Computed values

N vacancy near the interface of SiO2 on Si3N4 (model 2), 3-coordinated site (all Si) in amorphous Si3N4, 2.2 Å away from interface 2 by r²SCAN (remark: one site in one model; the glass itself may hold the carrier; not converged with the cell's size; the same calculation in HSE06 missed its lab check) => transition level above valence band of amorphous Si3N4 (+3/+1) 0.80 eV